Q: What does HISS give for As on the Ga site near the interface of Al$_2$O$_3$ on As-terminated In$_{0.5}$Ga$_{0.5}$As(001) (2.3 Å beneath the top (001) surface of In$_{0.5}$Ga$_{0.5}$As, As-terminated, in contact with Al$_2$O$_3$, interface 1) (remark: one site in one model; shallow levels aren't counted)?
A: The preferred charge state in the p-type limit (Fermi level at the In$_{0.5}$Ga$_{0.5}$As VBM) is 2 e and the q (E$_F$ at In$_{0.5}$Ga$_{0.5}$As CBM) is 0.00 e.

Q: What does HSE give for substitutional Ga on the As site near the interface of In$_{0.5}$Ga$_{0.5}$As grown pseudomorphically on InP(001) (1.0 Å deep in In$_{0.5}$Ga$_{0.5}$As from interface 1, site coordinated by 1 Ga and 3 In) (remark: one site in one model; shallow levels aren't counted)?
A: The preferred charge state in the p-type limit (Fermi level at the In$_{0.5}$Ga$_{0.5}$As VBM) is 0.00 e and the q (E$_F$ at In$_{0.5}$Ga$_{0.5}$As CBM) is -1 e.